LC-ωPBE-D3(BJ)/SMD//B3LYP-D4 gives the aqueous cleavage of the Si-O bond of Si(NH2)(OH)2-OSiH3 (a cluster model of silicon oxynitride) by H2F3⁻ (3 further explicit waters, etchant at 1 mol/L, associative path) (remark: this method missed its lab check; probably overstates the barrier, as another protonated group would leave first) a free energy of activation ΔG_act (25 °C, max. rise from reactants or any prior minimum) of 43.7 kJ mol⁻¹ and a log10 of the reaction rate per bond in 1/s from the Eyring equation at 25 °C with 1 M etchant of 5.1.

DD-PBE0 on HSE06 geometries predicts that a nearest-neighbor As_Si–Hf_Si pair in alpha-quartz SiO₂ (charge 0, spin 1/2, about C1 symmetry, nucleus: O with 1 As at 1.72 Å and 1 Hf at 1.97 Å, 1.72 Å from the atom with the most spin) (remark: this charge is never the stable one) has an isotropic hyperfine parameter a for ¹⁷O of -5.38 MHz, a ¹⁷O anisotropic hfi parameter (A∥ − a)/2 of -5.04 MHz, a CQ(¹⁷O) of -6.70 MHz and a local spin population from Voronoi analysis of 0.022 electrons.

PBE0-D3(BJ)//ωB97X-D3(BJ) gives the formation of TaF₄ and GeH₃F from TaF₅ and GeH₃ via gas-phase abstraction (remark: the same calculation in ωB97M-V missed its lab check on activation energies; the saddle lies below the separated products; strong spin-orbit coupling is left out) a 298 K activation enthalpy for the doublet channel measured from the separated-reactant asymptote of 34.5 kJ mol⁻¹.

DD-PBE0 on HSE06 geometries gives a nearest-neighbor Hf_Ge–N_O pair in hexagonal GeO₂ (q = +1, S = 1, approximate C1 symmetry) (remark: such values missed their lab check; not corrected for spin contamination; values under 150 MHz may be the supercell's) a ZFS parameter D (spin-spin only) of 53607 MHz and a magnitude of the transverse zero-field splitting from dipolar spin-spin coupling alone of 25 MHz.

r²SCAN ΔSCF predicts that the point defect Re_In in bixbyite In₂O₃ (charge +4, on the In site with 6 O at 2.13 to 2.23 Å, atom: In with 6 O at 2.11 to 2.48 Å, 3.5 Å from the defect) (remark: such values missed their lab check, which had only other elements) has an In 3d binding energy shift with respect to the corresponding site in the pristine bulk of 1.56 eV, an In 3d core-level shift with respect to the site-averaged pristine bulk value of 1.52 eV, an In 3d BE shift due to initial-state effects, relative to the same lattice site in the pristine bulk of 1.62 eV and a final-state term of the In 3d CLS (referenced to the equivalent site in the defect-free bulk) of -0.06 eV.

DFT (PBEsol) predicts that the band of the O-H stretch of weakly hydrogen-bonded OH bonded to Hf (one mode per cell) at the reacting site after the step O-H* + RuCp2 → O-Ru(C5H5)* + CpH on hydroxylated monoclinic HfO₂(1̄11) with terminal and bridging OH densities of 2.3 and 2.3 nm⁻² respectively (lateral cell size 1.3 nm²) (remark: not checked against measurements; the product may have lower forms; rough, from few k-points) has an infrared intensity per cell, sum of the two in-plane polarizations of 280 km/mol.

PBEsol ΔSCF on r²SCAN+rVV10 geometries predicts that a Zr atom (in C2H6NZr; bonded to N, and to 4 O of the surface) of the adsorbed product of the step O-H* + (O)2Zr(NMe2)2* → (O)3Zr(NMe2)* + HNMe2 (earlier: Zr(NMe2)4 binds at O-H and loses NMe2 as HNMe2, then the grafted group loses NMe2 as HNMe2 to another O-H) on hydroxylated monoclinic ZrO₂(1̄11) surface (4.5 bridging OH/nm²) (θ = 0.75 nm⁻²) (remark: its lab check passed, but had no case like this; its calibration, in a metal, may not carry over; the product may have lower forms; less sure for a transition metal in a compound) has a Zr 3d5/2 BE (vs. E_vac of the adsorbate-free surface, one-point calibration to experiment) of 184.74 eV.

r²SCAN+rVV10//rev-vdW-DF2 gives the reaction IrCp(CO)2* + O* → Ir(cyclo[CCHCHCHCH])(CO)2* + OH* on Ir(211) precovered with 7.7 O per nm² (1.82 nm² cell) (remark: the same calculation in rev-vdW-DF2 missed its lab check on clean surfaces' barriers; the clean surface's cell may differ in width) a transition-state energy relative to that on the clean surface, both referenced to the gas phase of 3.00 eV.

r²SCAN+rVV10 predicts that the etch step *PdBr + *Br → PdBr2(g) (the Pd is an adatom, and takes Br from the terrace) on Pd(111) with 3.8 Br/nm² on the terrace (lateral cell area of 1.05 nm²) (remark: not checked against measurements; r2SCAN+rVV10's magnetism here may be an artefact; the open-shell product is less sure; the saddle may be that of another motion) has a largest cumulative energy rise from any state to a later one on the reaction and desorption pathway of 4.11 eV.

ωB97X-D3(BJ) gives Al(CH₃O)F₂ + CH₃OH → Al(CH₃O)₂F + HF (gas-phase protonolysis) a reaction entropy ΔSr (298 K, 1 bar) of -17.5 J/(mol K) and a change in zero-point energy on reaction of -6.2 kJ mol⁻¹.

rev-vdW-DF2 gives the loss of one H atom from adsorbed CH₂CHCHCH₂ to the Hf/N-terminated HfN(100) surface, leaving CH₂CHCHCH* and H* a C–H distance in the transition state, breaking bond of 1.81 angstrom, an imaginary frequency of the transition state (magnitude, rigid slab) of 746 cm⁻¹, a q_Bader(ads) at the TS of -1.37 e and a ZPE difference between transition state and initial state of -0.18 eV.

HSE06 on r²SCAN geometries predicts that a Ga atom (bonded to 5 O; 3.79 Å from the defect) at interstitial H (charge -1; as H on metal; nearest metals Ga at 1.6 Å, Ga at 2.8 Å, Ga at 2.9 Å, Ga at 3.0 Å and Ga at 3.2 Å) in glassy Ga₂O₃ (remark: such values missed their lab check; a learned potential made the glass; usually not the lowest form at this charge) has a ⁷¹Ga quadrupolar coupling constant C_Q of -13.6 MHz.

r²SCAN+rVV10//rev-vdW-DF2 predicts that SiBrI₃* dissociation into SiI₃* and Br* on the Si-terminated C49-TiSi₂(021) surface (a < c < b) (remark: not checked against measurements; the surface itself rearranges; an adsorbate has partly split) has a surface reaction energy ΔE, each adsorbate in its own cell of -1.83 eV.

HSE06 hybrid DFT predicts that F on O's site next to N on O's site in cubic Y2O3 (space group Ia-3) (charge -1, spin 1/2, about C1 symmetry, nucleus: F with 4 Y at 2.30 to 2.46 Å, part of the defect, 2.32 Å from the atom with the most spin) (remark: this charge is never the stable one; in a test radical the isotropic part was over 25% off the all-electron value) has a ¹⁹F isotropic hfc constant of 222 MHz and an axial component b of the fluorine-19 hyperfine interaction (A∥ = a_iso + 2b) of 29.2 MHz.

RPBE//rev-vdW-DF2 predicts that the elementary step CH₃CH₂I* → CH₂CH₂I* + H* on CH₂CHCHCH₂-covered Mo(110) with 1.8 preadsorbed CH₂CHCHCH₂ per nm² (simulation cell of 1.12 nm² in the surface plane) (remark: the layer has a lower arrangement that the search missed; any barrier to entering the layer is left out; the saddle is mainly another motion than the bond's breaking; further bonds break past the saddle) has an ETS relative to the gas-phase reactant of -0.04 eV.

HSE06 hybrid DFT gives a nearest-neighbor Be_Si–Sc_Si pair in 4H-SiC (4H polytype, charge -2, spin 1/2, on the hexagonal site of Si and the quasi-cubic site of Si, about Cs symmetry, nucleus: C with 4 Si at 1.86 to 1.91 Å, 2.81 Å from the atom with the most spin, mean of 2 alike) a smallest-magnitude principal value of the ¹³C hyperfine tensor of 12.5 MHz, a middle principal component of the carbon-13 HFC tensor (ordered by magnitude) of 12.7 MHz, a ¹³C hyperfine tensor eigenvalue with the largest absolute value of 27.4 MHz and a core-polarization contribution to the ¹³C isotropic hyperfine coupling constant of -4.91 MHz.